cubic AlAu2Zr(110) [Fm-3m, cubic] (t_film = 9.3 Å) was studied in r2SCAN, where its work function equals 4.6 eV. trigonal CoCuRu(10-10) [P-3m1, trigonal] (t_film = 4.5 Å) was studied in r2SCAN, where its work function equals 4.6 eV. Within N12, the (110) surface of Mg2NbIr [F-43m] (4.5 Å film) is found to have a work function of 3.5 eV. Within BEEF-vdW, L12 AgPd3(311) (t_film = 10.6 Å) is found to have a work function of 5.0 eV. monoclinic AlAuCaMg(001) [C2/m, monoclinic] (t_film = 7.6 Å) was studied in r2SCAN, where its work function equals 3.3 eV. Within PBEsol, the (100) surface of La5GaSe4 [I4/m] (4.8 Å film) is found to have a work function of 2.8 eV. The (100) surface of Zr6B2CS3 [C2/m] (7.5 Å film) was studied in r2SCAN+SOC, where its work function equals 3.6 eV. rhombohedral Al4IrNi2Rh(11-20) [R-3m, rhombohedral] (t_film = 6.2 Å) was studied in r2SCAN+rVV10, where its work function equals 5.0 eV.